Computed values

Task: estimate the r2SCAN+rVV10 result for At₄Ba₄Te (space group C2/m, no. 12).
Answer: field gradient Vzz (Te) 1.22 ×10²¹ V/m² and field gradient's asymmetry (Te) 0.09

Q: What does r²SCAN give for Cu₂NiYZn (space group Imm2, no. 44)?
A: The field gradient Vzz (Zn) is 1.28 ×10²¹ V/m², the field gradient's asymmetry (Zn) is 0.82, the quadrupole coupling size (Zn) is 3.78 MHz and the highest NQR line (Zn) is 1.03 MHz.

Task: estimate the r2SCAN+U result for CrO₉Sn₂Sr₃ (space group C2/m, no. 12).
Answer: field gradient Vzz (Cr) -7.74 ×10²¹ V/m², field gradient's asymmetry (Cr) 0.08, quadrupole coupling size (Cr) 28.1 MHz, highest NQR line (Cr) 14.0 MHz, field gradient Vzz (Sn) -2.73 ×10²¹ V/m² and field gradient's asymmetry (Sn) 0.25

Q: What does r2SCAN+rVV10 give for S₆TiTl₂Y₂ (space group C2/m, no. 12)?
A: The field gradient Vzz (Tl) is -9.14 ×10²¹ V/m², the field gradient's asymmetry (Tl) is 0.07, the field gradient Vzz (Y) is 1.93 ×10²¹ V/m², the field gradient's asymmetry (Y) is 0.05, the field gradient Vzz (Ti) is -0.71 ×10²¹ V/m² and the field gradient's asymmetry (Ti) is 0.49.

Q: What does r2SCAN+rVV10 give for Sr2LaZn2As4 (space group C2/m)?
A: The field gradient Vzz (Sr) is 1.50 ×10²¹ V/m², the field gradient's asymmetry (Sr) is 0.70, the quadrupole coupling size (Sr) is 11.0 MHz, the highest NQR line (Sr) is 1.76 MHz, the field gradient Vzz (La) is -1.67 ×10²¹ V/m² and the field gradient's asymmetry (La) is 0.06.

Q: What does r2SCAN+U give for Cl₆KNpSn (space group P3̄1c, no. 163)?
A: The field gradient Vzz (Cl) is -4.75 ×10²¹ V/m², the field gradient's asymmetry (Cl) is 0.74, the quadrupole coupling size (Cl) is 9.38 MHz and the highest NQR line (Cl) is 5.10 MHz.

Q: What does r²SCAN give for Ba12SrCa6 (space group R-3)?
A: The field gradient Vzz (Sr) is -1.25 ×10²¹ V/m², the field gradient's asymmetry (Sr) is 0.00, the quadrupole coupling size (Sr) is 9.21 MHz, the highest NQR line (Sr) is 1.54 MHz, the field gradient Vzz (Ca) is 0.63 ×10²¹ V/m² and the field gradient's asymmetry (Ca) is 0.25.

Task: estimate the r²SCAN result for Y2RhSb (space group P21/m).
Answer: field gradient Vzz (Rh) 14.0 ×10²¹ V/m², field gradient's asymmetry (Rh) 0.30, field gradient Vzz (Sb) -3.24 ×10²¹ V/m², field gradient's asymmetry (Sb) 0.04, quadrupole coupling size (Sb) 42.5 MHz and highest NQR line (Sb) 12.7 MHz

Task: estimate the r²SCAN result for LaPd2Al2 (space group I4/mmm).
Answer: field gradient Vzz (La) -2.64 ×10²¹ V/m², field gradient's asymmetry (La) 0.00, quadrupole coupling size (La) 13.2 MHz, highest NQR line (La) 2.82 MHz, field gradient Vzz (Pd) 0.99 ×10²¹ V/m² and field gradient's asymmetry (Pd) 0.00

Task: estimate the r2SCAN+rVV10 result for C₁₈H₁₀Cl₂CuN₄ (space group P1̄, no. 2).
Answer: field gradient Vzz (Cu) -8.82 ×10²¹ V/m², field gradient's asymmetry (Cu) 0.09, quadrupole coupling size (Cu) 46.9 MHz and highest NQR line (Cu) 23.5 MHz

Q: What does r²SCAN give for Au₁₅Ba₂Sn₂ (space group R3̄m, no. 166)?
A: The field gradient Vzz (Ba) is 7.16 ×10²¹ V/m², the field gradient's asymmetry (Ba) is 0.00, the quadrupole coupling size (Ba) is 40.8 MHz, the highest NQR line (Ba) is 20.4 MHz, the field gradient Vzz (Sn) is -23.6 ×10²¹ V/m² and the field gradient's asymmetry (Sn) is 0.00.

Task: estimate the r2SCAN+U result for FeO₆Pm₃ (space group Cmc2₁, no. 36).
Answer: field gradient Vzz (Fe) -4.84 ×10²¹ V/m² and field gradient's asymmetry (Fe) 0.21

Task: estimate the r2SCAN+rVV10 result for KFeZrSe3 (space group P21/m).
Answer: field gradient Vzz (Zr) 1.66 ×10²¹ V/m², field gradient's asymmetry (Zr) 0.22, quadrupole coupling size (Zr) 7.08 MHz and highest NQR line (Zr) 2.10 MHz

Q: What does r²SCAN give for C₂Cr₂La (space group I4/mmm, no. 139)?
A: The field gradient Vzz (La) is -18.0 ×10²¹ V/m², the field gradient's asymmetry (La) is 0.00, the quadrupole coupling size (La) is 89.6 MHz, the highest NQR line (La) is 19.2 MHz, the field gradient Vzz (Cr) is 2.96 ×10²¹ V/m² and the field gradient's asymmetry (Cr) is 0.00.

Q: What does r2SCAN+rVV10 give for CeEuP2 (space group R-3m)?
A: The field gradient Vzz (Eu) is -0.65 ×10²¹ V/m², the field gradient's asymmetry (Eu) is 0.00, the quadrupole coupling size (Eu) is 14.2 MHz, the highest NQR line (Eu) is 4.26 MHz, the field gradient Vzz (P) is 0.21 ×10²¹ V/m² and the field gradient's asymmetry (P) is 0.00.

Task: estimate the r²SCAN result for Na10SrSn12 (space group I-43m).
Answer: field gradient Vzz (Sr) 0.00 ×10²¹ V/m², field gradient Vzz (Sn) -9.48 ×10²¹ V/m² and field gradient's asymmetry (Sn) 0.72

Task: estimate the r²SCAN result for GaGeRh (space group Ima2, no. 46).
Answer: field gradient Vzz (Rh) -3.66 ×10²¹ V/m², field gradient's asymmetry (Rh) 0.18, field gradient Vzz (Ga) -6.73 ×10²¹ V/m², field gradient's asymmetry (Ga) 0.41, quadrupole coupling size (Ga) 27.8 MHz and highest NQR line (Ga) 14.3 MHz

Q: What does r2SCAN+U give for Li4MnSbO6 (space group C2)?
A: The field gradient Vzz (Mn) is 6.94 ×10²¹ V/m², the field gradient's asymmetry (Mn) is 0.01, the quadrupole coupling size (Mn) is 55.4 MHz, the highest NQR line (Mn) is 16.6 MHz, the field gradient Vzz (Sb) is -5.93 ×10²¹ V/m² and the field gradient's asymmetry (Sb) is 0.13.

Q: What does r2SCAN+U give for quadruple perovskite Cu₃Mn₄O₁₂Tm (space group Im3̄, no. 204)?
A: The field gradient Vzz (Tm) is 0.00 ×10²¹ V/m², the field gradient Vzz (Cu) is -8.98 ×10²¹ V/m², the field gradient's asymmetry (Cu) is 0.33, the quadrupole coupling size (Cu) is 47.8 MHz, the highest NQR line (Cu) is 24.3 MHz and the field gradient Vzz (Mn) is -1.42 ×10²¹ V/m².

Task: estimate the r²SCAN result for CoSc₂Zn₃ (space group R3̄m, no. 166).
Answer: field gradient Vzz (Sc) 0.91 ×10²¹ V/m², field gradient's asymmetry (Sc) 0.00, quadrupole coupling size (Sc) 4.86 MHz, highest NQR line (Sc) 1.04 MHz, field gradient Vzz (Co) 2.31 ×10²¹ V/m² and field gradient's asymmetry (Co) 0.00

Q: What does r2SCAN+rVV10 give for C₁₃H₁₃Cl₂NO (space group P2₁, no. 4)?
A: The field gradient Vzz (O) is -23.7 ×10²¹ V/m², the field gradient's asymmetry (O) is 0.86, the quadrupole coupling size (O) is 14.6 MHz, the highest NQR line (O) is 3.96 MHz, the field gradient Vzz (N) is -13.4 ×10²¹ V/m² and the field gradient's asymmetry (N) is 0.67.

Q: What does r2SCAN+rVV10 give for Na₃PaSe₆Y₂ (space group C2/m, no. 12)?
A: The field gradient Vzz (Y) is 0.51 ×10²¹ V/m² and the field gradient's asymmetry (Y) is 0.01.

Task: estimate the r2SCAN+U result for F₆MgSrV (space group P3̄1c, no. 163).
Answer: field gradient Vzz (F) -3.75 ×10²¹ V/m² and field gradient's asymmetry (F) 0.63

Task: estimate the r2SCAN+rVV10 result for As₄Ba₃Pd (space group Immm, no. 71).
Answer: field gradient Vzz (As) 24.6 ×10²¹ V/m², field gradient's asymmetry (As) 0.68, quadrupole coupling size (As) 185 MHz and highest NQR line (As) 99.3 MHz